Cd3Hg2S4Se [I-4m2] by HSE06 hybrid DFT → calculated direct gap Eg,dir 1.007 eV
monoclinic VTi₃GeSi₇ [No. 3], neutral titanium-site vacancy (v(Ti)) (next to 10 Si), 36-atom cell, from the pure elements by r²SCAN+SOC (remark: doubtful: it includes the strain energy of another functional's geometry) → defect formation energy 3.99 eV
tetragonal Zn₃YCa₂ [No. 123] by SCAN+rVV10 → density of electronic states g(E) within roughly 0.2 eV on either side of the Fermi level 0.615 states/eV per atom
tetragonal InIrY₂ [No. 123], mercury substitutional on indium (Hg(In)), 1 in 8 by DFT (PBEsol) → substitutional energy -0.05 eV
rhombohedral ThOHCl [No. 166], two-dimensional (2D) nanosheet, 2 layers by TM → calculated bandgap energy 3.87 eV
orthorhombic ordered PbS₀.₄Se₀.₆ [No. 71], (100)-oriented surface, 8.5 Å film by HSE06 hybrid DFT → mean distance to the closest neighbouring atom 2.785 Å, extent of the slab's atomic coordinates along the surface normal 6.523 Å, minimum interatomic distance 2.717 Å
rhombohedral Nb₃ZrMg₄N₈ [No. 166], neutral nitrogen interstitial (Nᵢ), 32-atom cell, from the pure elements by optB88-vdW (remark: doubtful: it includes the strain energy of another functional's geometry) → defect formation energy 3.23 eV
rhombohedral Ni₃CuPtNb [No. 160] by MVS (remark: doubtful: the average over energy may be far from the value at the Fermi level itself, and can even change the other way) → density of electronic states g(E) within roughly 0.4 eV on either side of the Fermi level 0.644 states/eV per atom
monoclinic Ge₃Si₄C₃ [No. 8], neutral germanium-site vacancy (V(Ge)) (next to 4 Si), 30-atom cell by HSE06 hybrid DFT → density of electronic states g(E) within roughly 0.4 eV on either side of the Fermi level 0.135 states/eV per atom
triclinic GaAlInAs₂Sb [No. 1] by PET-OMAD-S (machine-learned potential) → polycrystalline shear modulus in the Voigt-Reuss-Hill approximation 28.48 GPa, E_VRH 72.90 GPa, Γ-point frequency of the computational cell's topmost phonon branch 336.0 cm^-1, excess enthalpy over a mechanical mixture of Cm InAl₂As₂Sb and Cm InGa₂As₂Sb 1.477 meV/atom, Poisson's ratio (Hill) 0.280, empirically estimated Vickers hardness 4.301 GPa
tetragonal Ni₄Pd₄Pt [No. 139], gold substitutional on nickel (Au(Ni)), 1 in 12 by TM → density of electronic states g(E) within roughly 0.4 eV on either side of the Fermi level 1.237 states/eV per atom, near-EF spin polarization -60.65 %, total spin magnetic moment of the cell 14.7 Bohr magnetons, maximum atom-resolved spin moment 0.932 Bohr magnetons
trigonal AlCo₂Si₂ [No. 164], iridium substitutional on aluminum (Ir(Al)), 1 in 6 by DFT (PBEsol) → density of electronic states g(E) within roughly 0.4 eV on either side of the Fermi level 0.476 states/eV per atom
monoclinic Ga₆Cd₃Zn₂LiBa₃ [No. 5] by r2SCAN meta-GGA → calculated bandgap energy 0.00 eV
hexagonal MnSr₃N₃ [No. 176], sulfur substitutional on nitrogen (S(N)), 1 in 12 by MACE-MPA-0 (machine-learned potential) → substitutional energy -0.65 eV
K2TlBr3 [Immm], (001) surface, 7.0 Å film by MACE-MPA-0 (machine-learned potential) → surface energy per unit area 0.25 J m-2
orthorhombic Zn₁₁Ba₃ [No. 71] by HSE06 hybrid DFT → density of electronic states g(E) within roughly 0.4 eV on either side of the Fermi level 0.411 states/eV per atom
Fe4Pt4Ni [I4/mmm], (100) surface, 8.1 Å film by r2SCAN meta-GGA → total magnetic moment per atom 1.70 μB per atom
rhombohedral thallium arsenic selenide [No. 160], (112̄0)-oriented surface, 9.8 Å film by r2SCAN meta-GGA → calculated direct gap Eg,dir 1.567 eV; vs observed: bulk Tl3AsSe3 (R3m): band gap 1.3 eV
tetragonal Y₂CaAs₂ [No. 127], (100)-oriented surface, 11.6 Å film by vdW-DF-cx (remark: doubtful: it includes the strain energy of another functional's geometry) → surface energy per unit area 1.60 J m-2
cubic ZnPtCoMn [No. 216], neutral zinc-site vacancy (V(Zn)), 32-atom cell, from the pure elements by DFT (PBEsol) → defect formation energy 2.48 eV
orthorhombic BiIn₂Sr [No. 59], (100)-oriented surface, 9.7 Å film by rev-vdW-DF2 (remark: doubtful: it includes the strain energy of another functional's geometry) → surface energy per unit area 0.51 J m-2
Pd2AuBi [Fm-3m], (110) surface, 9.3 Å film by HSE06 hybrid DFT → WF 4.65 eV
monoclinic AgPt₂ [No. 11], (001)-oriented surface, 8.3 Å film by DFT-LDA (remark: doubtful: it includes the strain energy of another functional's geometry) → surface energy per unit area 1.93 J m-2
antiperovskite InSc₃N by HSE06 hybrid DFT → density of electronic states g(E) within roughly 0.4 eV on either side of the Fermi level 0.388 states/eV per atom